Simulation summary

Compound & Symmetry & Case & Theory & Remark & Result \\
\hline
tantalum pentoxide & Pmmn & calculated at 600 K & r²SCAN & - & a-axis lattice thermal conductivity 4.9 W/(m·K); lattice thermal conductivity κl in the b direction 2.7 W/(m·K); κ_lat (c axis) 8.7 W/(m·K) \\
PbAs2O4 & P21/c & at 300 K & r²SCAN & - & a-axis lattice thermal conductivity 1.1 W/(m·K); lattice thermal conductivity κl in the b direction 0.92 W/(m·K); κ_lat (c axis) 1.1 W/(m·K) \\
Sr3FeN3 & P63/m & at 300 K & r²SCAN & metallic, and in good metals electrons carry most of the heat; the lattice part leaves out scattering by electrons, so may be too high & phononic part of the thermal conductivity 4.8 W/(m·K); lattice thermal conductivity κl in the absence of isotopic disorder 4.8 W/(m·K); lattice thermal conductivity κL for 100 nm grains 2.8 W/(m·K); lattice thermal diffusivity 2.6 mm²/s; CV 1.85 MJ/(m³ K); mode-heat-capacity-weighted average anharmonic linewidth as a percentage of frequency 2.3 \\
brownmillerite-type GaMnSr2O5 & - & calculated at 300 K & r²SCAN+U & - & phononic part of the thermal conductivity 3.6 W/(m·K); lattice thermal conductivity κl in the absence of isotopic disorder 3.6 W/(m·K); lattice thermal conductivity κL for 100 nm grains 2.7 W/(m·K); lattice thermal diffusivity 1.4 mm²/s; CV 2.51 MJ/(m³ K); mode-heat-capacity-weighted average anharmonic linewidth as a percentage of frequency 2.7 \\